Task: estimate the SevenNet-0 (machine-learned potential) result for Cr₅MgSe₈ [#216].
Answer: modulus of rigidity (Hill average) 20.38 GPa, Young's modulus E in the Hill approximation 55.34 GPa, elastic constant C11 82.00 GPa, elastic constant C12 56.13 GPa, elastic constant C44 27.65 GPa and frequency of the highest optical mode at Γ in the computed cell 263.6 cm⁻¹

Task: estimate the SevenNet-0 (machine-learned potential) result for Ti₂Sr₂AsSbOF₂ [#107].
Answer: lowest zone-center optical phonon frequency (negative if imaginary) 68.87 cm⁻¹

Task: estimate the DFT-HSE06 result for a sheet of Sn2Pt2SSe7 [Cm] (2 layers).
Answer: electron band mass 0.60 mₑ

Q: What does DFT-PBEsol give for S substituting for Te (6-fold site) in CsPrZnTe3 [Cmcm] (16.7% S)?
A: The density of states within about 0.4 eV of the Fermi energy is 0.950 states/eV per atom, the spin polarization near EF is 99.77 %, the cell spin magnetic moment is 4 μ_B and the largest single-site spin moment (m_max) is 2.030 μ_B.